Zr2V17 (R-3m) was studied in r²SCAN, where its Drude plasma energy ħΩ_p equals 2.37 eV, its rms Fermi velocity ⟨v_F²⟩^(1/2) equals 1.90 ×10⁵ m/s, its product of electrical resistivity ρ and carrier mean free path λ equals 18.3 ×10⁻¹⁶ Ω m², its ħω_p,min equals 2.28 eV, its maximum Drude plasma frequency equals 2.54 eV and its ρλ product along the best axis equals 16.8 ×10⁻¹⁶ Ω m².

Y<sub>6</sub>GeTe<sub>2</sub>Se<sub>3</sub> (C2/m, no. 12) was studied in r2SCAN+rVV10, where its Drude plasma energy ħΩ_p equals 3.45 eV, its rms Fermi velocity ⟨v_F²⟩^(1/2) equals 5.54 ×10⁵ m/s, its product of electrical resistivity ρ and carrier mean free path λ equals 23.8 ×10⁻¹⁶ Ω m², its ħω_p,min equals 3.30 eV, its maximum Drude plasma frequency equals 3.70 eV and its ρλ product along the best axis equals 21.5 ×10⁻¹⁶ Ω m².

TiTaGaC (P-6m2) was studied in r²SCAN, where its Drude plasma energy ħΩ_p equals 3.29 eV, its rms Fermi velocity ⟨v_F²⟩^(1/2) equals 4.51 ×10⁵ m/s, its product of electrical resistivity ρ and carrier mean free path λ equals 22.2 ×10⁻¹⁶ Ω m², its ħω_p,min equals 2.65 eV, its maximum Drude plasma frequency equals 3.56 eV and its ρλ product along the best axis equals 20.6 ×10⁻¹⁶ Ω m².

CaBi<sub>3</sub>O<sub>6</sub> (R-3, no. 148) was studied in r²SCAN, where its Drude plasma energy ħΩ_p equals 2.72 eV, its rms Fermi velocity ⟨v_F²⟩^(1/2) equals 4.34 ×10⁵ m/s, its product of electrical resistivity ρ and carrier mean free path λ equals 29.2 ×10⁻¹⁶ Ω m², its ħω_p,min equals 1.05 eV, its maximum Drude plasma frequency equals 4.48 eV and its ρλ product along the best axis equals 11.2 ×10⁻¹⁶ Ω m².